DFT results

HSE06 hybrid DFT gives W on Ga's site in beta-Ga2O3 (C2/m) (charge 0, spin 3/2, on the Ga site with 6 O at a mean 2.00 Å, about Cs symmetry, nucleus: Ga with 4 O at 1.83 to 1.87 Å, 3.43 Å from the atom with the most spin, mean of 2 alike) (remark: the isotropic part lacks core polarization) an isotropic ⁶⁹Ga hyperfine coupling a of 14.9 MHz and an axial ⁶⁹Ga hyperfine coupling b (A∥ = a + 2b) of 0.66 MHz. HSE06 hybrid DFT predicts that Al on Ga's site next to B on Ga's site in wurtzite GaN (P63mc) (charge +1, spin 1/2, about Cs symmetry, nucleus: Ga with 4 N at 1.93 to 2.05 Å, 5.21 Å from the atom with the most spin) (remark: the isotropic part lacks core polarization) has an isotropic ⁶⁹Ga hyperfine coupling a of -7.13 MHz and an axial ⁶⁹Ga hyperfine coupling b (A∥ = a + 2b) of 1.24 MHz. r2SCAN on HSE06 geometries predicts that Be on Ga's site next to O on As's site in zinc-blende GaAs (F-43m) (charge -1, spin 1/2, about Cs symmetry, nucleus: Ga with 4 As at 2.45 to 2.46 Å, 4.05 Å from the atom with the most spin, mean of 2 alike) (remark: this charge is never the stable one; the isotropic part lacks core polarization; in a test radical the isotropic part was over 25% off the all-electron value) has an isotropic ⁶⁹Ga hyperfine coupling a of 139 MHz and an axial ⁶⁹Ga hyperfine coupling b (A∥ = a + 2b) of 5.96 MHz.